formula & symmetry & system & functional & remark & cell volume per atom [Å3/atom] \\
\hline
ordered Si₀.₇₅Sn₀.₂₅ & Pm3̄m & - & DFT-r2SCAN & - & 18.1 \\
ordered Si₀.₅Ge₀.₂₅Sn₀.₂₅ & Fmm2 & at 2 GPa & DFT (LDA) & - & 24.1 \\
AgCa2GaSe4 & I-42m & - & PET-OMat-S+D3(BJ) (machine-learned potential) & - & 29.4 \\
RhRu₂Al₃ & P4/mmm & - & DFT-r2SCAN & - & 13.2 \\
MgSbSe₂Br & C2/m & - & DFT-r2SCAN & - & 26.7 \\
Rh₂Cu₃ & I4/mmm & - & DFT-HSE06 & doubtful & 12.9 \\
Ba₃SnS₄ & Pmm2 & at 6 GPa & DFT-r2SCAN & - & 27.0 \\
ordered In₀.₅Al₀.₅BSbP & Pmm2 & - & GAM & - & 20.3 \\
In₅AlN₆ & P3m1 & - & DFT (LDA) & - & 14.3 \\
MgBeCd4Se2Te4 & C2 & - & DFT-PBEsol & - & 29.4 \\
PdIn2 & Fm-3m & - & HISS & - & 21.6 \\
Hf₂MoTiN₂ & Amm2 & - & r²SCAN+D3(BJ) & - & 13.6 \\
Nb₂MoRu & Fm3̄m & - & r²SCAN+rVV10+SOC & - & 16.1 \\
antiperovskite Sr3NSb & Pm-3m & - & DFT-r2SCAN & - & 28.0 \\
NaCuHgHfSSe₃ & P1 & - & DFT-r2SCAN & - & 26.3 \\
HfTeSe & C2/m & - & r²SCAN+D3(BJ) & - & 28.3 \\